[HSE12s] Y2Pt3CuGa4 (C222), Sc substituting for Y, 1 in 6 (remark: doubtful: the cells may differ in a second way, such as a distortion that only some of them made, so their differences needn't come from the stated change): density of states within about 0.4 eV of the Fermi level = 0.414 states/eV per atom
[HSE06] rhombohedral ordered LaTe₀.₇₅S₀.₂₅ (R3̄m), Y_La (next to 6 Te), 1/16 substitution (remark: doubtful: it includes the strain energy of another functional's geometry): substitution energy = 0.53 eV
[WC] BaScTe3 (C2/m), (110) surface, 11.0 Å film (remark: doubtful: it includes the strain energy of another functional's geometry): surface energy = 0.28 J/m2
[PBEsol] orthorhombic Ag₃AuTa₆ (Amm2) (remark: doubtful: it relaxed to a cell whose proportions differ from the given one's by over 8%): volume = 17.2 Å³/atom
[HSE06] AlCuV, (001) surface slab, ca. 8 Å thick, outermost copper exchanged for gold: work function = 4.97 eV
[r2SCAN] tetragonal InIr₂Zr (P4/mmm), Ta_Zr, 1/8 substitution: density of states within about 0.4 eV of the Fermi level = 0.365 states/eV per atom
[optPBE-vdW] rhombohedral Br₄H₄Hf₄S₃Te (R3m): volume = 19.5 Å³/atom
[optB86b-vdW] orthorhombic GaHfSb₂Zr₅ (Amm2) (remark: doubtful: it includes the strain energy of another functional's geometry): formation energy = -0.65 eV/atom
[PBEsol] triclinic Al₅As₄Ga₃P₄ (P1): volume = 17.3 Å³/atom
[PBEsol+DMFT] trigonal C₂N₃Ta₄W (P3m1), vanadium on the Ta site (site 2 of 4), 1/16 substitution: largest lasting moment of a d shell in the paramagnet = 0.237 μB, largest instantaneous moment of a d shell = 1.720 μB
[r2SCAN] D019 Ir₃Mo, Pt_Ir, 1/18 substitution: substitution energy = 0.38 eV
[r2SCAN] La6CuSe5 (C2/m): density of states within about 0.4 eV of the Fermi level = 0.617 states/eV per atom